DFT results

orthorhombic O8 Si1 Ti2 Zr1 (space group Cmmm, #65), neutral missing silicon atom (V_Si), cell size N_atoms = 48 by DFT (PBEsol) -> total magnetic moment per cell 1.964 Bohr magnetons, maximum site-projected spin moment 0.222 Bohr magnetons